r²SCAN+rVV10 gives a free-standing (001) slab of monoclinic (P21/c) Hf0.5Zr0.5O2 with 6 cation layers (Hf and Zr in alternate planes, 2×1 cell, bare, doped with 1 Ta for Hf and 1 N for O per 53 Å² cell, dopants in the outermost cation layer at the face with the lower vacuum level before doping) (remark: not checked against measurements) an average effective coordination number of Ta of 5.1, an average bond length d_avg at the Ta site of 1.982 Å, a mean Ta Bader charge of 2.81 e, a mean cation coordination number of N of 4, an average bond length d_avg at the N site of 2.180 Å and a mean N Bader charge of -1.67 e.